W(110)/m-HfO₂(010)/W(110) stack with 5.6 extra O atoms per nm², model's 3 W atoms bonded to ten W and two O in the electrode in a stack by PBEsol on r²SCAN geometries (remark: atoms' shifts narrowly missed their lab check; one small model of the interface) -> mean initial-state W 4f binding energy shift relative to the electrode-interior average 0.32 eV, lowest W 4f binding energy shift in the initial-state approximation, relative to the average binding energy in the electrode interior 0.24 eV, highest tungsten 4f core-level binding-energy shift (initial state) from the average over the interior of the electrode 0.41 eV
(In, Mo) co-doped anatase TiO₂ (2 In_Ti + 1 Mo_Ti in 8 f.u.), minimum-energy configuration among those examined, no residual stress, sp. gr. P1, anatase parent-cell axes (a ≤ b), monodomain at constant strain and 0 K by GGA-PBEsol (remark: the same calculation in r2SCAN+rVV10 missed its lab check; the cell is polar, so this may be a frozen ferroelectric's response) -> effective k value along b over ±1 MV/cm 68.5, P_ind along b (E = 1 MV/cm, stiffer sense) 5.75 μC cm⁻², energy-storage density W at E = 1 MV/cm (E ∥ b, stiffer polarity) 2.58 J/cm³, ΔPb from 0 to 1 MV/cm (E ∥ b, softer sense) 6.20 μC cm⁻², energy storage density at 1 MV/cm along b, in the softer direction 2.75 J/cm³
diamond cubic silicon (Fd-3m), Ga–Ga defect pair (Ga(Si)–Ga(Si)), charge -1, spin 1/2, about D3d symmetry, nucleus: Si with 4 Si at 2.35 to 2.36 Å, 5.87 Å from the atom with the most spin, mean of 6 alike by PBEsol on HSE06 geometries -> atomic spin population (Voronoi partitioning) 0.013 electrons
one Pt atom on free-standing pristine monolayer 1T-PtSe2, at the transition state for passing through by r²SCAN+rVV10 -> distortion energy of the sheet 4.73 eV
non-crystalline In–Ga–Zn oxide with [In]:[Ga]:[Zn] = 2:2:1, O atom (bonded to 1 In, 1 Ga and 1 Zn at 1.84 to 2.14 Å), defect-free, melt-quenched sample 2 by r²SCAN with semicore states (remark: such values missed their lab check; a learned potential made the glass) -> ¹⁷O quadrupolar coupling constant C_Q 4.65 MHz
indium gallium oxide (amorphous, 1 In per 1 Ga), In atom (bonded to 6 O at 2.12 to 2.39 Å), defect-free, melt-quenched sample 2 by r²SCAN (remark: such values missed their lab check, which had only other elements; a learned potential made the glass; the sign means little, as η is near 1) -> ¹¹⁵In quadrupolar coupling constant C_Q 191 MHz, EFG asymmetry parameter η 0.94
alpha-gallium(III) oxide, vacant O lattice site, q = +2, n_def = 1 × 10²⁰ cm⁻³, no scattering by free carriers by r²SCAN + T-matrix and Boltzmann transport (remark: this method missed its lab check on dopants that give free carriers; the defect's scattering is probably a little low; the change in the bonds probably reaches beyond the atoms calculated; a lower structure may have been missed; this charge state may not be the stable one) -> avg. phonon-defect relaxation rate 1/τ_def (f = 1.5 THz) 3.3 ns⁻¹, avg. phonon-defect relaxation rate 1/τ_def (f = 2 THz) 11 ns⁻¹, avg. phonon-defect relaxation rate 1/τ_def (f = 3 THz) 57 ns⁻¹, avg. phonon-defect relaxation rate 1/τ_def (f = 4 THz) 81 ns⁻¹, avg. phonon-defect relaxation rate 1/τ_def (f = 6 THz) 65 ns⁻¹, avg. phonon-defect relaxation rate 1/τ_def (f = 8 THz) 130 ns⁻¹
otherwise H-covered Ge(001)-2×1, band of the umbrella of SiH3 bonded to Ge (2 modes per cell) at the reacting site after the step Si2H6(g) → SiH3* + SiH3* (at the two atoms of one dimer (bare Ge and bare Ge)), 2.6 nm² cell by rev-vdW-DF2 (remark: not checked against measurements; the product may have lower forms) -> IR intensity per cell with the field normal to the surface 200 km/mol
Th at the Σ9 (114)[1-10] symmetric tilt grain boundary in fcc Ir, substituting for Ir 0.6 Å from the boundary plane, one solute atom per 1.25 nm² by r²SCAN (remark: this method missed its lab check) -> solute segregation energy, referenced to a substitutional site in bulk Ir (negative values favour segregation) -2.34 eV
non-crystalline In–Ga–Zn oxide with [In]:[Ga]:[Zn] = 1:3:2, 96 O atoms, defect-free, melt-quenched sample 5 by HSE06 on r²SCAN geometries (remark: such values missed their lab check; a learned potential made the glass) -> avg. ¹⁷O QCC magnitude (C_Q, all sites) 4.32 MHz, mean oxygen-17 quadrupolar coupling magnitude C_Q for the 65 atoms with 3 metal nearest neighbours 5.11 MHz, mean oxygen-17 quadrupolar coupling magnitude C_Q for the 30 atoms with 4 metal nearest neighbours 2.56 MHz
polar o-phase (Pca21) Hf₀.₅Zr₀.₅O₂(001) with CoAl(110) top and bottom contacts shorted together, 8 cation planes thick, ordered alloy, CsCl-type CoAl strained to fit the film, abrupt single-domain model, polarization counted from cubic fluorite, polarized from bottom to top, with one O moved from the film's outermost layer into the electrode at the top interface, one per 79 Å², neutral cell, planes counted from the interface that the polarization points away from by r²SCAN+rVV10 (remark: not checked against measurements; the electrode is strained by up to 6.9%) -> shift of the local bands in cation layer 1 caused by the defect, measured from the Fermi energy -0.07 eV, shift of the local bands in cation layer 2 caused by the defect, measured from the Fermi energy -0.14 eV, shift of the local bands in cation layer 3 caused by the defect, measured from the Fermi energy -0.21 eV, shift of the local bands in cation layer 4 caused by the defect, measured from the Fermi energy -0.28 eV, shift of the local bands in cation layer 5 caused by the defect, measured from the Fermi energy -0.35 eV, shift of the local bands in cation layer 6 caused by the defect, measured from the Fermi energy -0.42 eV
cubic zinc-blende GaN with 16.7% of the cations substituted by Dy, relaxed lattice parameters and positions (zero stress), one Ga₄₀Dy₈N₄₈ SQS, no configurational averaging by r²SCAN+rVV10 -> unit-cell volume per cation site 24.55 Å3
the aqueous cleavage of the Ge-Si bond of GeH(SiH3)(OH)-SiH3 (a cluster model of SiGe) by HF, 3 further explicit waters, etchant at 1 mol/L, associative path by PBE0-D3(BJ)/SMD//B3LYP-D4 (remark: this method missed its lab check; ωB97M-V's barriers for Ge and SiGe are far above those from measured etch rates) -> overall free-energy barrier ΔG‡ (25 °C, largest climb from the reactants or any earlier minimum) 154.8 kJ/mol, log10 of the reaction rate per bond in 1/s from the Eyring equation at 25 °C with 1 M etchant -14.3
the gas-phase dissociative ionization e⁻ + Ni(dmap) → Ni⁺ + dmap + 2 e⁻, dmap: 1-dimethylamino-2-propoxo by r²SCAN-D4//ωB97X-D3(BJ) (remark: not checked against measurements; the double hybrid and the other functionals disagree) -> thermochemical reaction threshold ΔE(0 K) 11.83 eV
peroxide O-O dimer (self-trapped holes, defect charge +2) in amorphous In-Zn-O (1:3 In:Zn), on atoms within a few Å of an O site at the top of the valence band, originally bonded to Zn at 1.93 Å, Zn at 1.96 Å, Zn at 1.97 Å, Zn at 2.01 Å, Fermi level at the conduction band minimum, against the perfect film by r²SCAN (remark: a learned potential made the glass; not checked against measurements, and a related check on crystals missed; one site in one model; the holes would rather be in the valence band) -> formation energy in charge state +2 2.47 eV
an extra Li atom in amorphous CaMgSi2O6, charge +1, mean over cells by HSE06 on r²SCAN geometries (remark: not checked against measurements; a learned potential made the glass) -> barrier to diffuse 10 Å from its lowest-energy site 1.13 eV
gaseous TaCl4(NH2), name: amidotetrachlorotantalum by ωB97M-V without VV10//ωB97X-D3(BJ) (remark: not checked against measurements) -> mean electronic polarisability at zero frequency 16.4 Å3
pristine Mo(110), reaction Mo-[C3H7Si]* + MoCl5 → Mo-MoCl4* + [C3H7Si]Cl at a full inhibitor layer of trichloro(propyl)silane (bound by Si(nPr)Cl3 → SiC3H7* + 3 Cl*; 2.0 per nm²), 1.54 nm² surface unit cell by optB88-vdW//r²SCAN+rVV10 (remark: not checked against measurements; a higher saddle may lie on the way; from a constrained structure, not a true saddle) -> TS energy relative to separated reactants -0.45 eV, surface reaction barrier starting from the adsorbed state 1.40 eV
gas-phase reaction Se(iBu)2 → SeH(iBu) + Me2C=CH2 by transition-state theory on r²SCAN-D4//PBE0-D3(BJ) (remark: not checked against measurements) -> log10 of the first-order rate coefficient at the high-pressure limit, in s⁻¹, at 200 °C -13.6, log10 of the first-order rate coefficient at the high-pressure limit, in s⁻¹, at 300 °C -8.7, log10 of the first-order rate coefficient at the high-pressure limit, in s⁻¹, at 400 °C -5.2
reaction TaHCp2* → TaCp2* + H* on Si-terminated TaSi2(10-12) by r²SCAN+rVV10//rev-vdW-DF2 (remark: the same calculation in rev-vdW-DF2 missed its lab check; the barrier may be too low, as DFT didn't follow the whole path; the barrier may be far too high, as the path may not begin at the reactant's lowest pose) -> barrier height from the adsorbed reactant to the transition state 0.88 eV
initially clean monoclinic ZrO₂(-111) with 3.0 O per nm² each replaced by 2 Cl, surface unit cell of 1.33 nm² by RPBE//r²SCAN+rVV10 -> vacuum level shift relative to the unmodified surface, referenced to the electrostatic potential deep in the slab 1.28 eV
vacancy left by removing one Si atom from the Si-terminated (010) surface of C49 TiSi₂, unreconstructed surface, lowest-energy termination by RPBE + transition-state theory with r²SCAN vibrations (remark: the same calculation in r2SCAN missed its lab check on pure metals' adatoms; this ideal face wouldn't be stable in equilibrium) -> log10 D of the defect itself, not weighted by its concentration, in cm²/s at 300 °C along [100] -6.1, log10 of the mass-transfer surface diffusivity δs·Ds in cm^3/s along [100] at 100 °C, stoichiometric composition -22.7, log10 of the mass-transfer surface diffusivity δs·Ds in cm^3/s along [100] at 300 °C, stoichiometric composition -18.9, log10 of the mass-transfer surface diffusivity δs·Ds in cm^3/s along [100] at 400 °C, stoichiometric composition -17.9
adsorbed TaH on ε-TaN(10-11) (N termination) by r²SCAN+rVV10//rev-vdW-DF2 (remark: the same calculation in rev-vdW-DF2 missed its lab check) -> ΔE_form with Ta(s) and H₂(g) as reference states 0.53 eV
gas-phase dissociation 1-C4H8 → CH2CHCH2CH2 + H, parent molecule: 1-butene by r²SCAN-D4//ωB97X-D3(BJ) (remark: not checked against measurements) -> BDE at 0 K 4.08 eV
ScCo2Si2 (I4/mmm) by r²SCAN (remark: not checked against measurements) -> λ 0.203, λtr (∥ a) 0.222, transport electron-phonon coupling strength λtr for current along c 0.225, ω_log 26.7 meV
Al₂LaGe₂ (P-3m1), r2SCAN-optimized geometry by HSE06 + Boltzmann transport with a constant relaxation time (remark: the same calculation in r2SCAN missed its lab check on Hall coefficients for a constant mean free path; so anisotropic that a polycrystal's value can lie far from the mean) -> ordinary Hall effect (OHE) coefficient in a weak a-axis magnetic field at 295 K (negative for electrons) -2.32 ×10⁻¹⁰ m³/C, ordinary weak-field Hall coefficient at 295 K with the field along the c axis (negative for electron-like carriers) -1.91 ×10⁻¹⁰ m³/C, orientation-averaged normal Hall coefficient at 295 K (low field, negative for n-type conduction) -2.18 ×10⁻¹⁰ m³/C
adsorbed PF₃ on the Ni-terminated (100) surface of δ-Ni₂Si (axis convention b < a < c) by detailed balance with unit sticking on optB88-vdW//rev-vdW-DF2 (remark: the same calculation in rev-vdW-DF2 missed its lab check on binding energies) -> log10(k_des/s⁻¹) at 200 °C 0.1, log10(k_des/s⁻¹) at 300 °C 2.9, log10(k_des/s⁻¹) at 400 °C 4.8
gaseous CoMe2, name: dimethylcobalt by binary-encounter-Bethe (BEB) theory on Hartree-Fock orbitals with an ωB97M-V threshold (remark: not checked against measurements; its ionization threshold is unsure; Hartree-Fock's electronic state may differ from DFT's) -> electron collisional ionisation rate coefficient in a Maxwellian plasma with kT_e = 2 eV 2.8e-16 m³/s, electron collisional ionisation rate coefficient in a Maxwellian plasma with kT_e = 3 eV 2.1e-15 m³/s, electron collisional ionisation rate coefficient in a Maxwellian plasma with kT_e = 5 eV 1.3e-14 m³/s, electron collisional ionisation rate coefficient in a Maxwellian plasma with kT_e = 10 eV 6.6e-14 m³/s
the reaction Ir(Me-amd)* → Ir(CH3NC(CH2)NCH3)* + H* on Si-terminated IrSi(011) (axes b < a < c), Me-amd: N,N'-dimethylacetamidinate by rev-vdW-DF2 -> C–H distance in the transition state, breaking bond 1.78 Å, magnitude of the imaginary vibrational wavenumber at the saddle point, slab kept rigid 595 1/cm, total net Bader charge of the adsorbed species in the TS geometry -1.69 e, zero-point vibrational energy correction to the forward reaction barrier -0.19 eV
Si(001) with a nitrided SiO₂ layer, Si dangling bond (backed by three Si, a centre of the Pb family) near the interface, 1.0 Å into the Si from interface 1, total charge 0, reaction: Si• + H2 → Si-H + H by HISS (remark: one path at one site in one model; the released atom ends up bonded, not free; the same calculation in HSE06 missed its lab check) -> activation barrier in the forward direction 0.40 eV, back-reaction barrier, Eb,rev 0.36 eV, ΔE = E_final − E_initial 0.04 eV
an O vacancy near the interface of amorphous Al2O3 on amorphous InGa3Zn2O8, 0.7 Å into the amorphous Al2O3 from interface 1 by TASK (remark: one site in one model; shallow levels aren't counted; a lower structure may be missing) -> stable charge state across the a-InGa₃Zn₂O₈ band gap 2 e
Ru(0001), with a quarter layer of O in hcp hollows (2×2), S atom (bonded to 3 Ru of the surface) of reacted COS (split into CO (on Ru) and S (on Ru)), coverage 0.99 per nm² by RPBE ΔSCF on r²SCAN+rVV10 geometries (remark: not checked against measurements; other products may be lower) -> S 2p3/2 binding energy shift relative to S bonded to C in gas-phase COS (work function of the adsorbate-free surface added) -4.05 eV